Ru-Be compound RuBe2 in P4/nmm, #129; DFT-r2SCAN; magnetic moment: 0.00 Bohr magnetons per atom
Rb-Au-In compound Rb2AuIn in Cmcm, #63; DFT-r2SCAN; magnetic moment: 0.00 Bohr magnetons per atom
TaVC (tantalum vanadium carbide) in P3m1, #156; DFT-r2SCAN; magnetic moment: 0.00 Bohr magnetons per atom
Y-Pt-Zn compound Y2Pt3Zn in P6_3/mmc, #194; DFT-r2SCAN; magnetic moment: 0.00 Bohr magnetons per atom
LiSr2F4 in R3m; DFT-r2SCAN; magnetic moment: 0.00 Bohr magnetons per atom
K3Ti2F9 in P321; r2SCAN+U; magnetic moment: 0.00 Bohr magnetons per atom
Sr-Mn-Bi compound SrMn4Bi5 in P-6m2, #187; DFT-r2SCAN (remark: the magnetic order is undecided); magnetic moment: 1.53 Bohr magnetons per atom
MgTi2VPd2 in P4/mmm; DFT-r2SCAN; magnetic moment: 0.00 Bohr magnetons per atom
Sr4Fe2Ti2O11 (strontium iron titanium oxide) in Cc, #9; DFT-r2SCAN; magnetic moment: 0.00 Bohr magnetons per atom
MgTiSiO5 in C2/c, #15; r2SCAN+U; magnetic moment: 0.00 Bohr magnetons per atom
K2La2MnO5 (potassium lanthanum manganese oxide) in R3m, #160; DFT-r2SCAN; magnetic moment: 0.00 Bohr magnetons per atom
Li-Nd-Pb compound LiNdPb6 in P4mm, #99; DFT-r2SCAN (remark: 4f moments left out); magnetic moment: 0.00 Bohr magnetons per atom
Na2MgSi in P63/mmc; DFT-PBE; magnetic moment: 0.00 Bohr magnetons per atom
Li2MgMn3N3 (lithium magnesium manganese nitride) in P2_1/m, #11; DFT-r2SCAN; magnetic moment: 0.00 Bohr magnetons per atom
Ra2GdBiO6 (radium gadolinium bismuth oxide) in P4/mmm, #123; DFT-r2SCAN (remark: the magnetic order is undecided); magnetic moment: 0.67 Bohr magnetons per atom
CoFeF4 (cobalt iron fluoride) in I4_1md, #109; r2SCAN+U; magnetic moment: 0.00 Bohr magnetons per atom